Computed values

Within r²SCAN+rVV10, a single Zr adatom at an A step (with a square microfacet) of Ru(0001) (remark: the slab's magnetism may be an artefact) is found to have an energy at the lower step edge relative to the terrace of -1.144 eV.
a single Ru adatom at a close-packed step on vicinal V(110) was studied in RPBE, where its energy at the lower step edge relative to the terrace equals -0.537 eV.
Within RPBE, a single Co adatom at an A step (with a square microfacet) of Re(0001) (remark: functionals disagree on its spin) is found to have an energy at the lower step edge relative to the terrace of -0.823 eV.
a single Bi atom adsorbed at an A-type, square-microfaceted step of Ti(0001) was studied in r²SCAN+rVV10, where its energy at the lower step edge relative to the terrace equals -0.645 eV.
Within r²SCAN+rVV10, a single Bi adatom at a close-packed step on vicinal Ir(100) is found to have an energy at the lower step edge relative to the terrace of 0.087 eV.
one Ag adatom at the triangular-microfaceted B step of the Mg(0001) surface was studied in RPBE (remark: the adatom is metastable, as it's lower once it enters or rearranges the surface), where its energy at the lower step edge relative to the terrace equals -0.531 eV.
Within RPBE, a single Ni adatom at an A step (with a square microfacet) of Ag(111) (remark: functionals disagree on its spin) is found to have an energy at the lower step edge relative to the terrace of -0.636 eV.
a single Mo adatom at an A step (with a square microfacet) of fcc Co(111) was studied in RPBE (remark: the adatom is metastable, as it's lower once it enters or rearranges the surface; functionals disagree on its spin), where its energy at the lower step edge relative to the terrace equals -0.632 eV.
Within r²SCAN+rVV10, one Bi adatom at the triangular-microfaceted B step of the Hf(0001) surface (remark: the slab's magnetism may be an artefact) is found to have an energy at the lower step edge relative to the terrace of -0.627 eV.
a single Mn adatom at a B step (with a triangular microfacet) of Al(111) was studied in r²SCAN+rVV10 (remark: the adatom is metastable, as it's lower once it enters or rearranges the surface), where its energy at the lower step edge relative to the terrace equals -0.946 eV.
one Ag adatom at the triangular-microfaceted B step of the Pd(111) surface was studied in RPBE (remark: the slab's magnetism may be an artefact), where its energy at the lower step edge relative to the terrace equals -0.407 eV.
one Ni adatom at the triangular-microfaceted B step of the Rh(111) surface was studied in RPBE, where its energy at the lower step edge relative to the terrace equals -0.634 eV.
a single Sn adatom at a close-packed step on vicinal Ta(110) was studied in RPBE, where its energy at the lower step edge relative to the terrace equals -0.801 eV.
one Cu adatom at the triangular-microfaceted B step of the Zn(0001) surface was studied in r²SCAN+rVV10, where its energy at the lower step edge relative to the terrace equals -1.147 eV.
Within r²SCAN+rVV10, one Bi adatom at the triangular-microfaceted B step of the Pt(111) surface (remark: the slab's magnetism may be an artefact) is found to have an energy at the lower step edge relative to the terrace of -0.505 eV.
Within PBEsol, a single In adatom at a close-packed step of Mo(110) is found to have an energy at the lower step edge relative to the terrace of -0.757 eV.